| Formula | Symmetry | Case | Method | Result |
|---|---|---|---|---|
| HfSn2O4 | P42/mbc | - | HSE | net spin moment 0.00 μB per atom |
| Ti₂NbC₂ | C2/c | (131) surface | r²SCAN | surface formation energy 2.05 J/m2 |
| kusachiite (copper bismuth oxide) | - | - | r2SCAN+U | calculated minimum direct energy gap 1.93 eV |
| CaZr2N3 | P-3m1 | (0001) surface | r²SCAN | surface formation energy 1.79 J/m2 |
| LaCo₂Si₂ | P2₁/c | (011) surface, no spin | r²SCAN | work function φ 2.89 eV |
| Cr₂B₉P₁₃ | P3m1 | - | r²SCAN | net spin moment 0.00 μB per atom |
| lithium magnesium phosphate (LiMgPO₄) | R3 | (101̄0) surface | r²SCAN | surface formation energy 1.06 J/m2 |
| KIr2Si2 | I4/mmm | (001) surface, slab: large | r²SCAN | CO adsorption energy (r2SCAN) -0.40 eV |